DFT results

HfGeSi2O8 (P3) (+1.6% biaxial strain in the (0001) plane) was studied in PBEsol, where its strain energy Es equals 0.698 meV/atom and its average of the two in-plane principal stresses (tension taken as positive) equals 0.617 GPa. Within PBEsol, HgCdSSe (P3m1) (-2.4% biaxial strain in the (0001) plane, other dimensions held) is found to have a strain energy Es of 13.13 meV/atom and an average of the two in-plane principal stresses (tension taken as positive) of -3.274 GPa. Within MEAM (force field), CoPd intermetallic (Pmma) (+3% biaxial strain in the (001) plane) is found to have a strain energy Es of 36.80 meV/atom and an average of the two in-plane principal stresses (tension taken as positive) of 13.99 GPa. Ga2S2Te (I41md) (+0.5% uniaxial strain along [100]) was studied in SevenNet-l3i5 (machine-learned potential), where its strain energy Es equals 0.085 meV/atom and its uniaxial tensile stress (negative in compression) equals 0.197 GPa. Ag5Cu3 (P2/m) (+1.6% biaxial strain in the (001) plane) was studied in PET-OMAD-S (machine-learned potential), where its strain energy Es equals 2.701 meV/atom and its average of the two in-plane principal stresses (tension taken as positive) equals 1.721 GPa. GaCdSbS (R3m) (+3% biaxial strain in the (11-20) plane, other dimensions held) was studied in r2SCAN, where its strain energy Es equals 18.37 meV/atom and its average of the two in-plane principal stresses (tension taken as positive) equals 3.554 GPa. TaNbRu2Cu4 intermetallic (Pmm2) (+1% uniaxial strain along [001]) was studied in PET-OMAD-S (machine-learned potential), where its strain energy Es equals 0.590 meV/atom and its uniaxial tensile stress (negative in compression) equals 1.427 GPa. the tungsten cobalt nickel silicide WCo4NiSi9 (R3m) (-2.4% uniaxial strain along [1-100]) was studied in MACE-MPA-0 (machine-learned potential), where its strain energy Es equals 4.462 meV/atom and its uniaxial tensile stress (negative in compression) equals -4.464 GPa.